DFT results

| Compound | Symmetry | Method | Result |
|---|---|---|---|
| Ca3Zn9In2Ga | Fmm2 | DFT (r2SCAN) | average bond length from In to its 5 closest atoms 2.682 Å |
| Pd2Au4In5Sn3 | P1 | DFT-PBEsol | average bond length from In to its 5 closest atoms 2.793 Å |
| ordered MgZn2In1.5Ga0.5O6 | Pm | DFT-PBEsol | average bond length from In to its 5 closest atoms 2.120 Å; average bond length from Ga to its 5 closest atoms 2.093 Å |
| MgZn2InGaO6 | Pm | DFT-PBEsol | average bond length from In to its 5 closest atoms 2.136 Å; average bond length from Ga to its 5 closest atoms 1.996 Å |